First-principles data

[PBE0] HfSnSi2O8 in I-4m2: calculated VBM–CBM gap = 5.4 eV
[PET-OMat-S (machine-learned potential)] ZnHg3Cd4Te8 in C2: compression modulus = 34 GPa